First-principles data

orthorhombic AuIn3Sr2 (space group #69) was studied in DFT-r2SCAN, where its volume-normalized absorption cross section of a small nanosphere in water (400–700 nm) equals 28 μm²/μm³ and its volume-normalized absorption cross section of a small nanosphere in water (700–1350 nm) equals 4.8 μm²/μm³.
BaCaHgBi2 (space group Cmc21) was studied in r²SCAN+rVV10, where its volume-normalized absorption cross section of a small nanosphere in water (400–700 nm) equals 11 μm²/μm³ and its volume-normalized absorption cross section of a small nanosphere in water (700–1350 nm) equals 1.7 μm²/μm³.
tetragonal Al5Fe4W (space group #123) was studied in DFT-r2SCAN, where its volume-normalized absorption cross section of a small nanosphere in water (400–700 nm) equals 14 μm²/μm³ and its volume-normalized absorption cross section of a small nanosphere in water (700–1350 nm) equals 4.5 μm²/μm³.
tetragonal CuIrMg4 (space group #97) was studied in DFT-r2SCAN, where its volume-normalized absorption cross section of a small nanosphere in water (400–700 nm) equals 19 μm²/μm³ and its volume-normalized absorption cross section of a small nanosphere in water (700–1350 nm) equals 4.1 μm²/μm³.
Within r²SCAN+rVV10, tetragonal SbTe7Y4 (space group #115) is found to have a volume-normalized absorption cross section of a small nanosphere in water (400–700 nm) of 12 μm²/μm³ and a volume-normalized absorption cross section of a small nanosphere in water (700–1350 nm) of 10 μm²/μm³.
hexagonal La (space group #191) was studied in DFT-r2SCAN, where its volume-normalized absorption cross section of a small nanosphere in water (400–700 nm) equals 14 μm²/μm³ and its volume-normalized absorption cross section of a small nanosphere in water (700–1350 nm) equals 3.6 μm²/μm³.
Ba2Pd2Bi (space group C2/c) was studied in r²SCAN+rVV10, where its volume-normalized absorption cross section of a small nanosphere in water (400–700 nm) equals 17 μm²/μm³ and its volume-normalized absorption cross section of a small nanosphere in water (700–1350 nm) equals 6.2 μm²/μm³.
orthorhombic PdZr3 (space group #63) was studied in DFT-r2SCAN, where its volume-normalized absorption cross section of a small nanosphere in water (400–700 nm) equals 13 μm²/μm³ and its volume-normalized absorption cross section of a small nanosphere in water (700–1350 nm) equals 3.6 μm²/μm³.
Within DFT-r2SCAN, rhombohedral CSnY2 (space group #166) is found to have a volume-normalized absorption cross section of a small nanosphere in water (400–700 nm) of 21 μm²/μm³ and a volume-normalized absorption cross section of a small nanosphere in water (700–1350 nm) of 6.0 μm²/μm³.
Within r²SCAN+rVV10, monoclinic NiPdTe4 (space group #10) is found to have a volume-normalized absorption cross section of a small nanosphere in water (400–700 nm) of 18 μm²/μm³ and a volume-normalized absorption cross section of a small nanosphere in water (700–1350 nm) of 3.4 μm²/μm³.
Within DFT-r2SCAN, rhombohedral Au8Ca3Sb (space group #160) is found to have a volume-normalized absorption cross section of a small nanosphere in water (400–700 nm) of 20 μm²/μm³ and a volume-normalized absorption cross section of a small nanosphere in water (700–1350 nm) of 4.3 μm²/μm³.
CoIr2 (space group P-3m1) was studied in DFT-r2SCAN, where its volume-normalized absorption cross section of a small nanosphere in water (400–700 nm) equals 9.2 μm²/μm³ and its volume-normalized absorption cross section of a small nanosphere in water (700–1350 nm) equals 1.8 μm²/μm³.
orthorhombic CuMg2N (space group #63) was studied in DFT-r2SCAN, where its volume-normalized absorption cross section of a small nanosphere in water (400–700 nm) equals 33 μm²/μm³ and its volume-normalized absorption cross section of a small nanosphere in water (700–1350 nm) equals 4.2 μm²/μm³.
Within DFT-r2SCAN, α-ThSi2-type Ge2La is found to have a volume-normalized absorption cross section of a small nanosphere in water (400–700 nm) of 17 μm²/μm³ and a volume-normalized absorption cross section of a small nanosphere in water (700–1350 nm) of 5.1 μm²/μm³.
Within DFT-r2SCAN, orthorhombic Au4BaSi2 (space group #65) is found to have a volume-normalized absorption cross section of a small nanosphere in water (400–700 nm) of 17 μm²/μm³ and a volume-normalized absorption cross section of a small nanosphere in water (700–1350 nm) of 7.9 μm²/μm³.
HfTiFe2 (space group Fm-3m) was studied in DFT-r2SCAN, where its volume-normalized absorption cross section of a small nanosphere in water (400–700 nm) equals 7.6 μm²/μm³ and its volume-normalized absorption cross section of a small nanosphere in water (700–1350 nm) equals 3.2 μm²/μm³.